DFT results

Calculations on BaSr2Pd2 (P4/mbm) with r2SCAN meta-GGA yield a Ba 5p orbital occupancy per atom of 6.0, a mean energy of the filled barium 5p states measured from the Fermi level of -14.06 eV, a Pd 4d orbital occupancy per atom of 9.7 and a mean energy of the filled palladium 4d states measured from the Fermi level of -2.52 eV.
Calculations on Ga1 La2 Zn1 (P4/mmm) with r2SCAN meta-GGA yield a Ga 4s orbital occupancy per atom of 1.2, a mean energy of the filled gallium 4s states measured from the Fermi level of -5.88 eV, a Ga 4p orbital occupancy per atom of 2.0 and a mean energy of the filled gallium 4p states measured from the Fermi level of -1.38 eV.